Calculated properties

We ran r2SCAN on HSE06 geometries on the S_O–Nb_Hf center in monoclinic HfO2 (charge -1, spin 1, on the O site with 3 Hf at a mean 2.08 Å, about C1 symmetry, nucleus: Hf with 7 O at 2.05 to 2.26 Å, 3.31 Å from the atom with the most spin) and found that its net spin on the atom (in its Voronoi cell) is 0.012 electrons.